At the PET-OMAD-S (machine-learned potential) level, delafossite CuO2Y (R-3m) (ε_biax = -2.4% in the (10-10) plane) shows a mean atomic volume of 14.6 A^3/atom. According to GGA-PBEsol, GaMoPt (Cmmm) (+1% uniaxial strain parallel to [100]) has a mean atomic volume of 15.0 A^3/atom.